Computed values

When a (110) slab of InSnAgSe₃ in Cmcm, #63 (11.3 Å film) is calculated with LDA, the ionization potential (IP) is 5.6 eV. We ran HSE06+D3 on an ultrathin sheet of CoC₄N₂H₈O₄ in C2/m, #12 (2 layers) and found that its maximum atom-resolved spin moment is 2.725 μ_B.